DFT results

We ran r2SCAN+rVV10 on the 121Sb Mössbauer parameters of BaSn2Sb2 (space group R-3m) and found that its isomer shift against InSb (Sb) is 0.16 mm/s, its quadrupole coupling (Sb) is 4.76 mm/s, its field gradient Vzz (Sb) is -10.9 ×10²¹ V/m² and its field gradient's asymmetry (Sb) is 0.00. When the 121Sb Mössbauer spectrum of Ba4GeSb4 (space group P42/nmc) is calculated with r2SCAN+rVV10, the isomer shift against InSb (Sb) is 0.54 mm/s, the quadrupole coupling (Sb) is -18.02 mm/s, the field gradient Vzz (Sb) is 41.1 ×10²¹ V/m² and the field gradient's asymmetry (Sb) is 0.23. When the 121Sb Mössbauer parameters of Ca2Pd6BiSb (space group C2/m) is calculated with r2SCAN meta-GGA, the isomer shift against InSb (Sb) is 1.69 mm/s, the quadrupole coupling (Sb) is -5.24 mm/s, the field gradient Vzz (Sb) is 11.9 ×10²¹ V/m² and the field gradient's asymmetry (Sb) is 0.06. We ran r2SCAN+rVV10 on the 121Sb Mössbauer spectrum of Rb8Sb2Po (space group Immm) and found that its isomer shift against InSb (Sb) is 0.93 mm/s, its quadrupole coupling (Sb) is 2.38 mm/s, its field gradient Vzz (Sb) is -5.43 ×10²¹ V/m² and its field gradient's asymmetry (Sb) is 0.05. We ran r2SCAN meta-GGA on the 121Sb Mössbauer parameters of Sc4InSbN2 (space group P-6m2) and found that its isomer shift against InSb (Sb) is -0.39 mm/s, its quadrupole coupling (Sb) is 13.44 mm/s, its field gradient Vzz (Sb) is -30.7 ×10²¹ V/m² and its field gradient's asymmetry (Sb) is 0.00. When the 121Sb Mössbauer parameters of Y2Pt9Sb (space group P4/mmm) is calculated with r2SCAN meta-GGA, the isomer shift against InSb (Sb) is 0.58 mm/s, the quadrupole coupling (Sb) is -0.21 mm/s, the field gradient Vzz (Sb) is 0.48 ×10²¹ V/m² and the field gradient's asymmetry (Sb) is 0.00. When the 121Sb Mössbauer parameters of Au6ZnSb (space group P4/mmm) is calculated with r2SCAN meta-GGA, the isomer shift against InSb (Sb) is -2.87 mm/s, the quadrupole coupling (Sb) is -4.12 mm/s, the field gradient Vzz (Sb) is 9.40 ×10²¹ V/m² and the field gradient's asymmetry (Sb) is 0.00. We ran r2SCAN meta-GGA on the 121Sb Mössbauer parameters of Ti2Pt9Sb (space group P4/mmm) and found that its isomer shift against InSb (Sb) is 0.92 mm/s, its quadrupole coupling (Sb) is -1.54 mm/s, its field gradient Vzz (Sb) is 3.51 ×10²¹ V/m² and its field gradient's asymmetry (Sb) is 0.00. When the 121Sb Mössbauer parameters of Rb2NaSbCl6 (space group Fm-3m) is calculated with r2SCAN+rVV10, the isomer shift against InSb (Sb) is -11.07 mm/s and the quadrupole coupling (Sb) is 0.00 mm/s. When the 121Sb Mössbauer parameters of Cs3LaSb2O6 (space group P-3m1) is calculated with r2SCAN meta-GGA, the isomer shift against InSb (Sb) is 0.50 mm/s, the quadrupole coupling (Sb) is 12.79 mm/s, the field gradient Vzz (Sb) is -29.2 ×10²¹ V/m² and the field gradient's asymmetry (Sb) is 0.00. When the 121Sb Mössbauer parameters of Ba2NdSbO6 (space group R-3) is calculated with r2SCAN meta-GGA, the isomer shift against InSb (Sb) is 8.21 mm/s, the quadrupole coupling (Sb) is -0.08 mm/s, the field gradient Vzz (Sb) is 0.191 ×10²¹ V/m² and the field gradient's asymmetry (Sb) is 0.00. We ran r2SCAN+rVV10 on the 121Sb Mössbauer spectrum of Rb4CdSb2 (space group R-3m) and found that its isomer shift against InSb (Sb) is 0.54 mm/s, its quadrupole coupling (Sb) is -7.29 mm/s, its field gradient Vzz (Sb) is 16.6 ×10²¹ V/m² and its field gradient's asymmetry (Sb) is 0.00. When the 121Sb Mössbauer spectrum of CoNiSb (space group P4/nmm) is calculated with r2SCAN meta-GGA, the isomer shift against InSb (Sb) is 1.28 mm/s, the quadrupole coupling (Sb) is 3.50 mm/s, the field gradient Vzz (Sb) is -7.97 ×10²¹ V/m² and the field gradient's asymmetry (Sb) is 0.42. When the 121Sb Mössbauer parameters of K5CuSb2 (space group R-3m) is calculated with r2SCAN+rVV10, the isomer shift against InSb (Sb) is 1.22 mm/s, the quadrupole coupling (Sb) is -0.34 mm/s, the field gradient Vzz (Sb) is 0.77 ×10²¹ V/m² and the field gradient's asymmetry (Sb) is 0.00. We ran r2SCAN+rVV10 on the 121Sb Mössbauer parameters of FrBaSbS4 (space group P21/m) and found that its isomer shift against InSb (Sb) is 2.99 mm/s, its quadrupole coupling (Sb) is -1.25 mm/s, its field gradient Vzz (Sb) is 2.85 ×10²¹ V/m² and its field gradient's asymmetry (Sb) is 0.85. When the 121Sb Mössbauer parameters of Ca2NiIrSb2 (space group Ibam) is calculated with r2SCAN meta-GGA, the isomer shift against InSb (Sb) is 1.93 mm/s, the quadrupole coupling (Sb) is 3.33 mm/s, the field gradient Vzz (Sb) is -7.60 ×10²¹ V/m² and the field gradient's asymmetry (Sb) is 0.12.